Simulation summary

Crystal, Space group, Case, Functional, Remark, Result
ordered W1.5Mo0.5Cr, P4/mmm, -, vdW-DF2, doubtful: it includes the strain energy of another functional's geometry, enthalpy of formation 0.1 eV per atom
Ga7P2As3Sb2, P1, "neutral Sb vacancy (site 1 of 2), 28-atom cell, from the pure elements", r2SCAN+rVV10, -, ΔE_f 3.0 eV
Sc3In2AlN6, Pm, "neutral N vacancy (site 6 of 6), 48-atom cell", WC, -, computed largest gap near E_F 0.371 eV; computed gap between the highest occupied and lowest unoccupied levels 0.000 eV
Al4Ge2NiY, R-3m, "(11-20) slab, 10.2 Å film", BEEF-vdW, -, density of states N(E) averaged over approximately E_F ± 0.2 eV 0.312 states/eV per atom